Calculated properties

We ran DFT (r2SCAN) on a (010)-oriented surface of orthorhombic intermetallic Rh3Zn2Al (Cmmm) (6.3 Å slab) and found that its work function Φ is 4.85 eV.